r²SCAN run on CNaO5Pu (P63/mmc), biaxial ε∥ = +3.6%, (11-20) plane finished: maximum site-projected spin moment = 2.422 Bohr magnetons, E_strain = 8.591 meV/atom, mean in-plane stress (negative in compression) = 2.768 GPa